First-principles data

triclinic La4Se5S (space group P-1)
functional: r2SCAN
calculated energy band gap: 1.98 eV

rhombohedral CdB2SiO6 (space group R-3)
functional: r2SCAN
lowest Γ-point phonon frequency excluding acoustic modes (imaginary reported as negative): 152.2 cm-1
relative permittivity εr (electronic contribution, averaged over directions): 3.257
polarization-averaged long-wavelength refractive index: 1.805
birefringence Δn (ne − no): -0.085